Calculated properties

| crystal | symmetry | functional | result |
|---|---|---|---|
| YNi3Co4O12 | Im-3 | hybrid DFT (HSE06) | calculated minimum direct band gap 2.37 eV |
| Ta2K4O7 | C2/m | hybrid DFT (HSE06) | calculated minimum direct band gap 5.33 eV; calculated band-gap energy (incl. SOC) 5.33 eV; calculated smallest direct gap including spin–orbit coupling (SOC) 5.33 eV |